Computed values

Calculations on Hf on Zr's site next to Ti on Zr's site in monoclinic ZrO2 (P21/c) (charge 0, atom: O with 2 Zr at 2.13 Å, 1 Hf at 2.20 Å and 1 Ti at 2.34 Å, 2.2 Å from the defect) with PBEsol ΔSCF on r2SCAN geometries (remark: such values missed their lab check) yield an oxygen 1s core-electron binding energy minus its value at the same site in the defect-free lattice of -0.21 eV and a ΔEB(O 1s) relative to the perfect-crystal O site average of 0.02 eV.
Calculations on an O atom (of a hydroxyl; neighbours Ga at 1.89 Å (which has 5 O), Ga at 2.05 Å (5 O); H at 1.001 Å; 1.0 Å from the defect) at interstitial H (charge +1; as a hydroxyl; nearest metals Ga at 2.4 Å, Ga at 2.4 Å, Zn at 2.6 Å, Zn at 2.7 Å and In at 2.8 Å) in a-InGaZnO (In:Ga:Zn = 1:2:1) with r2SCAN ΔSCF (remark: a learned potential made the glass; without the cell's charged background, about 0.2 eV higher per unit of positive charge) yield a ΔBE(O 1s) relative to the O mean in the defect-free film of 1.23 eV.
Calculations on an O atom (bonded to 2 Al at 1.70 to 1.81 Å with an angle of 156°; 4.7 Å from the defect's centre; 3.7 Å into the amorphous Al2O3 from the other interface) at an O vacancy (charge 0; 5.2 Å into the amorphous Al2O3 from the interface) in a stack of a-Al2O3 on a-InGa3Zn2O8 with PBEsol ΔSCF on HSE06 geometries (remark: atoms' shifts narrowly missed their lab check; one small model of the interface) yield an O 1s CLS vs. the same atom with the defect absent of 0.00 eV, an O 1s binding-energy shift excluding final-state screening, vs. the same atom with no defect of 0.05 eV and a final-state term of ΔEB(O 1s) relative to the same atom in the defect-free model of -0.05 eV.
With PBEsol ΔSCF on HSE06 geometries, we obtain for an O atom (bonded to 1 Zn at 1.95 Å and 3 In at 2.17 to 2.24 Å; 2.7 Å from the defect's centre; 5.6 Å into the amorphous In3GaZn2O8 from the interface) at an O vacancy with added N (charge -1; 6.8 Å into the amorphous In3GaZn2O8 from the interface) in a stack of a-Al2O3 on a-In3GaZn2O8 (remark: atoms' shifts narrowly missed their lab check; one small model of the interface; includes a wider rearrangement of the stack) an O 1s binding energy shift relative to the average inside the defect-free amorphous In3GaZn2O8 of -0.60 eV, an O 1s core-level shift in the initial-state approximation, relative to the average for atoms inside the amorphous In3GaZn2O8 in the absence of the defect of -0.46 eV and an O 1s CLS, screening part (ref. mean line inside defect-free a-In3GaZn2O8) of -0.14 eV.